Simulation summary

The Fe_Al defect (site 3 of 4) in Al4TaTi (space group Amm2) (1 out of 24) was studied in DFT (PBE), where its cell length a equals 4.003 Å, its b-axis length equals 3.910 Å, its cell length c equals 12.21 Å, its mean dopant–neighbour distance over the 12 closest atoms equals 2.797 Å and its volume change per atom equals -0.812 %.
The Er_Al defect (site 3 of 3) in ordered Ga0.5Al1.5O3 (space group R3) (1 out of 12) was studied in DFT (PBEsol), where its cell length a equals 4.904 Å, its cell length c equals 13.16 Å, its mean dopant–neighbour distance over the 6 closest atoms equals 2.190 Å and its volume change per atom equals 3.263 %.
Within DFT (PBE), AlLaO3 (space group I4/mcm) is found to have a cell length a of 5.389 Å and a cell length c of 7.670 Å.
The Zn_Co defect in Co3RuSi4 (space group R3) (1 out of 12) was studied in DFT (PBE), where its cell length a equals 6.412 Å, its cell length c equals 7.882 Å, its mean dopant–neighbour distance over the 13 closest atoms equals 2.638 Å and its volume change per atom equals 1.086 %.
ThSiS (space group I4/mmm) was studied in r2SCAN meta-GGA, where its cell length a equals 3.912 Å and its cell length c equals 17.21 Å.
Within DFT (PBEsol), the Si_N defect in BN (space group Cmc2_1) (biaxial ε∥ = +1.6% on (11-20), doping level 1/16) is found to have a cell length a of 2.580 Å, a b-axis length of 4.474 Å, a cell length c of 4.273 Å, a mean dopant–neighbour distance over the 4 closest atoms of 1.841 Å and a volume change per atom of 1.810 %.
Within DFT (PBEsol), Rh2Y (space group Fd-3m) is found to have a cell length a of 7.441 Å. As measured, it has a = 7.489 Å (C15 (MgCu2 type)).
Within DFT (PBEsol), the Ag_Cu defect in SnFeCu2S4 (space group Fmm2) (1 out of 8) is found to have a cell length a of 7.641 Å, a b-axis length of 7.645 Å, a cell length c of 10.58 Å, a mean dopant–neighbour distance over the 4 closest atoms of 2.457 Å and a volume change per atom of 1.692 %.